With r²SCAN, we obtain for intermetallic Pd3Pt4Al (space group I4/mmm) a cell volume per atom of 15 Å³/atom. Calculations on ZrCu7In5 (space group Imm2) with r²SCAN yield a cell volume per atom of 16 Å³/atom. With r²SCAN, we obtain for intermetallic Hf2Ni3Au (space group P4mm) a cell volume per atom of 15 Å³/atom. With r²SCAN+rVV10, we obtain for Co2TaSe3 (cobalt tantalum selenide) (space group P21/m) a cell volume per atom of 20 Å³/atom. Calculations on intermetallic Y3ZrPd12 (space group P4/mmm) with r²SCAN yield a cell volume per atom of 17 Å³/atom. With r²SCAN+rVV10, we obtain for SrCaCdAs2 (strontium calcium cadmium arsenide) (space group Cmc21) a cell volume per atom of 26 Å³/atom. Calculations on intermetallic Y5Pd2Ga4 (space group Pbam) with r²SCAN yield a cell volume per atom of 22 Å³/atom. With r²SCAN, we obtain for MnCoRuZn (space group F-43m) a cell volume per atom of 13 Å³/atom. Calculations on NaYPaS4 (sodium yttrium protactinium sulfide) (space group Imma) with r²SCAN+rVV10 yield a cell volume per atom of 27 Å³/atom. With r²SCAN, we obtain for AcInTeO6 (space group P-31c) a cell volume per atom of 15 Å³/atom. Calculations on Sr4BiAs2 (strontium bismuth arsenide) (space group I-42d) with r²SCAN+rVV10 yield a cell volume per atom of 32 Å³/atom. Calculations on C13H13Cl2NO (space group P21) with r²SCAN+rVV10 yield a cell volume per atom of 10 Å³/atom.